DFT results

## C4 Hf8 N1 in R$\bar{3}$m, O incorporated on the C sublattice (site 1 of 2), 1 in 8
PBEsol results
ΔE$_{sub}$: -3.55 eV

## BeZn5S3Se3 in Cm, Br substituting for S (site 2 of 3), 1 in 9
PET-OMat-S (machine-learned potential) results
ΔE$_{sub}$: 0.85 eV

## strontium rhodium phosphide (SrRh$_4$P$_3$) in P4/mmm, S incorporated on the P sublattice (4-fold site), 1 in 12
r2SCAN+SOC results
ΔE$_{sub}$: 0.36 eV

## sudovikovite (platinum diselenide), Bi incorporated on the Pt sublattice, 1 in 9
HSE06+D3(BJ) results
remark: doubtful: it includes the strain energy of another functional's geometry
ΔE$_{sub}$: 1.92 eV

## copper mercury gallium selenide (CuHg$_2$GaSe$_4$) in I$\bar{4}$, Zn incorporated on the Ga sublattice, 1 in 5
SevenNet-l3i5 (machine-learned potential) results
ΔE$_{sub}$: 0.32 eV

## indium aluminum telluride (In$_2$AlTe$_4$) in I$\bar{4}$2m, Ge incorporated on the In sublattice, 1 in 8
r2SCAN results
remark: doubtful: it relaxed to a cell whose proportions differ from the given one's by over 8%
ΔE$_{sub}$: 0.86 eV

## Sn3GeSi12 in Cm, Ga substituting for Sn (next to 3 Si and 1 Sn), 1 in 9
MACE-MPA-0 (machine-learned potential) results
ΔE$_{sub}$: -0.34 eV

## magnesium lanthanum palladium arsenide (MgLa$_2$Pd$_3$As$_4$) in P$\bar{4}$m2, Ca incorporated on the Mg sublattice, 1 in 4
r2SCAN results
ΔE$_{sub}$: -0.42 eV

## orthorhombic copper germanate, Sn incorporated on the Cu sublattice, 1 in 6
HSE06 results
remark: not the ground state; doubtful: it includes the strain energy of another functional's geometry
ΔE$_{sub}$: 2.00 eV

## hafnium zirconium niobium nitride (HfZrNb$_2$N$_4$) in P$\bar{6}$m2, B incorporated on the N sublattice (next to 3 Nb and 3 Zr), 1 in 16
PBEsol results
ΔE$_{sub}$: 2.30 eV

## Hg6 S1 Se5 in P1, Br incorporated on the Se sublattice (site 5 of 5), 1 in 10
r2SCAN results
ΔE$_{sub}$: -0.19 eV

## RuRh4Al5 in P4/mmm, Pd substituting for Ru, 1 in 4
PET-MAD-S 1.6 (machine-learned potential) results
ΔE$_{sub}$: -0.48 eV

## tetragonal silver gallium sulfide, Ge incorporated on the Ag sublattice, 1 in 8
MACE-MPA-0 (machine-learned potential) results
ΔE$_{sub}$: 1.12 eV

## Hf3 S9 Se1 Zr2 in P3m1, Cl incorporated on the S sublattice (site 7 of 9), 1 in 27
r2SCAN+rVV10 results
remark: doubtful: it includes the strain energy of another functional's geometry
ΔE$_{sub}$: 0.04 eV

## Sc4Ni2ZnGa in R-3m, Pt substituting for Ni, 1 in 8
r2SCAN results
ΔE$_{sub}$: -1.86 eV

## titanium tantalum gallium nitride (Ti$_3$TaGa$_2$N$_2$) in P3m1, Cd incorporated on the Ga sublattice (next to 6 Ga and 6 Ti), 1 in 8
PBEsol results
ΔE$_{sub}$: 1.05 eV